First-principles data

FeMoO4Cl in P4/nmm, freestanding sheet, 2L
functional: PBEsol+DMFT
remark: not the ground state
largest screened d-shell local moment in the paramagnetic phase: 4.645 μB
maximum instantaneous local moment of a d shell: 4.681 μB

beta-molybdenum digermanide in I4/mmm, gold substitutional on germanium, 1-in-18 replacement
functional: PBEsol+DMFT
largest screened d-shell local moment in the paramagnetic phase: 0.129 μB
maximum instantaneous local moment of a d shell: 1.742 μB

Ti2FeIr in P4/mmm
functional: PBEsol+DMFT
largest screened d-shell local moment in the paramagnetic phase: 0.622 μB
maximum instantaneous local moment of a d shell: 1.775 μB

Hf3Cr2N5(110) surface in I4/mmm, slab thickness = 8.8 Å
functional: PBEsol+DMFT
largest screened d-shell local moment in the paramagnetic phase: 4.102 μB
maximum instantaneous local moment of a d shell: 4.210 μB

BaCaCoN2 in C2/m
functional: PBEsol+DMFT
largest screened d-shell local moment in the paramagnetic phase: 1.495 μB
maximum instantaneous local moment of a d shell: 1.916 μB
quasiparticle mass enhancement: 3.610

BaFeCoP2 in I-4m2
functional: PBEsol+DMFT
largest screened d-shell local moment in the paramagnetic phase: 0.180 μB
maximum instantaneous local moment of a d shell: 1.716 μB

TiMnPtAl(110) surface in F-43m, slab thickness = 6.3 Å
functional: PBEsol+DMFT
largest screened d-shell local moment in the paramagnetic phase: 3.670 μB
maximum instantaneous local moment of a d shell: 3.774 μB

Mo3VS6Se2 in Pm
functional: PBEsol+DMFT
largest screened d-shell local moment in the paramagnetic phase: 0.274 μB
maximum instantaneous local moment of a d shell: 1.802 μB

Heusler-type trimanganese silicide, silver substitutional on manganese (next to 4 Mn and 4 Si), 1-in-24 replacement
functional: PBEsol+DMFT
largest screened d-shell local moment in the paramagnetic phase: 2.296 μB
maximum instantaneous local moment of a d shell: 2.748 μB

RhPtGe in F-43m
functional: PBEsol+DMFT
largest screened d-shell local moment in the paramagnetic phase: 0.033 μB
maximum instantaneous local moment of a d shell: 1.175 μB
quasiparticle mass enhancement: 1.077

NiCu5(11-20) surface in P-3m1, slab thickness = 3.8 Å
functional: PBEsol+DMFT
largest screened d-shell local moment in the paramagnetic phase: 0.609 μB
maximum instantaneous local moment of a d shell: 1.023 μB
quasiparticle mass enhancement: 2.019

RbCrSnSe4 in Pm, neutral selenium vacancy defect (site 2 of 4), 28-atom simulation cell
functional: PBEsol+DMFT
largest screened d-shell local moment in the paramagnetic phase: 3.885 μB
maximum instantaneous local moment of a d shell: 4.009 μB

HfMnIrRh in F-43m, neutral manganese-on-rhodium antisite, 32-atom simulation cell
functional: PBEsol+DMFT
largest screened d-shell local moment in the paramagnetic phase: 3.974 μB
maximum instantaneous local moment of a d shell: 4.072 μB

MnRhP(001) surface in Pnma, slab thickness = 14.0 Å
functional: PBEsol+DMFT
largest screened d-shell local moment in the paramagnetic phase: 3.580 μB
maximum instantaneous local moment of a d shell: 3.720 μB

ScTiCu4Al2(110) surface in I41/amd, slab thickness = 4.3 Å
functional: PBEsol+DMFT
largest screened d-shell local moment in the paramagnetic phase: 0.606 μB
maximum instantaneous local moment of a d shell: 1.764 μB
quasiparticle mass enhancement: 1.310

Mn2CoAl in F-43m
functional: PBEsol+DMFT
largest screened d-shell local moment in the paramagnetic phase: 3.161 μB
maximum instantaneous local moment of a d shell: 3.416 μB

V2MnRu3 in P4/mmm
functional: PBEsol+DMFT
remark: not the ground state
largest screened d-shell local moment in the paramagnetic phase: 3.768 μB
maximum instantaneous local moment of a d shell: 3.901 μB

Nb6Mn3O11 in P-3m1, neutral O vacancy (next to 4 Nb), 40-atom cell
functional: PBEsol+DMFT
remark: not the ground state
largest screened d-shell local moment in the paramagnetic phase: 4.813 μB
maximum instantaneous local moment of a d shell: 4.833 μB

SmCoSb2 in P4/nmm, neutral cobalt vacancy defect, 32-atom simulation cell
functional: PBEsol+DMFT
largest screened d-shell local moment in the paramagnetic phase: 0.595 μB
maximum instantaneous local moment of a d shell: 1.465 μB

Mn2CoGe in F-43m
functional: PBEsol+DMFT
largest screened d-shell local moment in the paramagnetic phase: 3.318 μB
maximum instantaneous local moment of a d shell: 3.522 μB

IrCo9 in P-6m2
functional: PBEsol+DMFT
largest screened d-shell local moment in the paramagnetic phase: 0.728 μB
maximum instantaneous local moment of a d shell: 1.615 μB

MnZnTi2O6 in R3, indium substitutional on zinc, 1-in-4 replacement
functional: PBEsol+DMFT
largest screened d-shell local moment in the paramagnetic phase: 4.799 μB
maximum instantaneous local moment of a d shell: 4.820 μB

H4Mn2P2SO9 in P1, near configuration
functional: PBEsol+DMFT
remark: not the ground state
largest screened d-shell local moment in the paramagnetic phase: 3.990 μB
maximum instantaneous local moment of a d shell: 4.073 μB

CaBi2RuO6 in R3
functional: PBEsol+DMFT
largest screened d-shell local moment in the paramagnetic phase: 1.707 μB
maximum instantaneous local moment of a d shell: 2.046 μB

Pd2NiZn in P4/mmm
functional: PBEsol+DMFT
largest screened d-shell local moment in the paramagnetic phase: 0.882 μB
maximum instantaneous local moment of a d shell: 1.040 μB

Rb2FeSe2O6 in R-3m, indium substitutional on iron, 1-in-4 replacement
functional: PBEsol+DMFT
largest screened d-shell local moment in the paramagnetic phase: 3.901 μB
maximum instantaneous local moment of a d shell: 3.917 μB

InCr4NiSe8 in I-4m2, iodine substitutional on selenium (next to 3 Cr and 1 Ni), 1-in-16 replacement
functional: PBEsol+DMFT
largest screened d-shell local moment in the paramagnetic phase: 3.352 μB
maximum instantaneous local moment of a d shell: 3.563 μB

Ti2Ta2Co in I4/mmm
functional: PBEsol+DMFT
largest screened d-shell local moment in the paramagnetic phase: 0.273 μB
maximum instantaneous local moment of a d shell: 1.626 μB

CuMn2Se4 in I41/amd
functional: PBEsol+DMFT
largest screened d-shell local moment in the paramagnetic phase: 3.622 μB
maximum instantaneous local moment of a d shell: 3.793 μB

MnRh3Pt in P21/m
functional: PBEsol+DMFT
remark: not the ground state
largest screened d-shell local moment in the paramagnetic phase: 3.323 μB
maximum instantaneous local moment of a d shell: 3.569 μB

A15 Mo3Pt in Pm-3n, manganese substitutional on molybdenum, 1-in-24 replacement
functional: PBEsol+DMFT
largest screened d-shell local moment in the paramagnetic phase: 2.387 μB
maximum instantaneous local moment of a d shell: 2.955 μB

Ba3FeBi2O9 in P-3m1, neutral oxygen vacancy defect (next to 2 Bi), 30-atom simulation cell
functional: PBEsol+DMFT
largest screened d-shell local moment in the paramagnetic phase: 4.058 μB
maximum instantaneous local moment of a d shell: 4.171 μB